Computed values

According to DFT-PBE, L21 MnNi2Ge (ε_[001] = +3%, uniaxial) has a N(E) within ~0.2 eV of EF of 0.671 states/eV per atom, an average Fermi velocity of 3.935 10⁵ m/s, a spin polarization P close to the Fermi level of -25.74 % and a maximum spin magnetic moment on a single atom of 3.260 μB.
At the SCAN level, SbAgSn2Al2 (#187) (remark: doubtful: the k-mesh, or the interpolation on it, may be too coarse) shows a N(E) within ~0.2 eV of EF of 0.371 states/eV per atom.
According to DFT (LDA), Sc2AgCu (#99) has a N(E) within ~0.2 eV of EF of 1.234 states/eV per atom and an average Fermi velocity of 1.673 10⁵ m/s.
At the revTPSS level, Rh6AgNi (#187) shows a N(E) within ~0.2 eV of EF of 1.459 states/eV per atom, a spin polarization P close to the Fermi level of -37.53 % and a maximum spin magnetic moment on a single atom of 0.979 μB.